Computed values

Formula & Space group & System & Functional & Bulk modulus [GPa] & experimental value \\
\hline
orthorhombic Fe$_{2}$CoPt & #47 & - & EAM (force field) & 170 & - \\
trigonal TiMoNb$_{2}$Co$_{8}$ & #156 & - & SevenNet-0 (machine-learned potential) & 210 & - \\
rhombohedral Mg$_{2}$STe & #160 & - & PET-OMat-S (machine-learned potential) & 42 & - \\
cubic MnMo & #221 & - & PET-OMat-S (machine-learned potential) & 198 & - \\
rhombohedral SiMoN$_{2}$ & #166 & - & MACE-MPA-0 (machine-learned potential) & 305 & - \\
orthorhombic Hf$_{2}$N$_{2}$O & #36 & on the lattice of Ti2N2O & SevenNet-0 (machine-learned potential) & 84 & - \\
ScInN2 & R-3m & - & MACE-MPA-0 (machine-learned potential) & 169 & - \\
cubic Sc$_{3}$LuN & #221 & - & PET-OMat-S (machine-learned potential) & 75 & - \\
orthorhombic IrPtSi$_{2}$ & #31 & - & SevenNet-0 (machine-learned potential) & 164 & - \\
orthorhombic Zn$_{6}$S$_{3}$SeTe$_{2}$ & #25 & - & MACE-MPA-0 (machine-learned potential) & 54 & - \\
AlSb (aluminum antimonide) & - & - & r²SCAN & 56 & bulk modulus 59.2 GPa \\
trigonal Pb$_{2}$SnSe$_{3}$ & #164 & - & PBEsol & 56 & - \\